Calculated properties

diamond cubic Si (Fd-3m), interstitial C next to interstitial F, charge 0, spin 1/2, about Cs symmetry, nucleus: Si with 1 C at 1.87 Å and 3 Si at 2.32 to 2.47 Å, 1.87 Å from the atom with the most spin
functional: r2SCAN on HSE06 geometries
remark: sensitive to the k-mesh
local spin population from Voronoi analysis: 0.006 electrons